Computed values

Within SevenNet-0 (machine-learned potential), RuAg3 [P-6m2, no. 187] is found to have an elastic constant C44 of 6.91 GPa, a νH of 0.426, a longitudinal sound speed in the polycrystalline material of 3.461 km/s, a speed of sound (shear waves, polycrystal) of 1.246 km/s and an elastic-constant Debye temperature TD of 164.2 K.

Within PET-OMat-S (machine-learned potential), ordered Rb0.5Na0.5ZnP [P-3m1, no. 164] is found to have an elastic constant C44 of 15.62 GPa, a νH of 0.222, a longitudinal sound speed in the polycrystalline material of 4.613 km/s, a speed of sound (shear waves, polycrystal) of 2.757 km/s and an elastic-constant Debye temperature TD of 316.4 K.

BeHg3S4 [P-43m, no. 215] was studied in PBEsol, where its elastic constant C44 equals 32.29 GPa, its νH equals 0.348, its longitudinal sound speed in the polycrystalline material equals 3.757 km/s, its speed of sound (shear waves, polycrystal) equals 1.812 km/s and its elastic-constant Debye temperature TD equals 216.7 K.

PdAl2Se4 [P-42m] was studied in PET-OMAD-S (machine-learned potential), where its elastic constant C44 equals 13.39 GPa and its νH equals 0.357.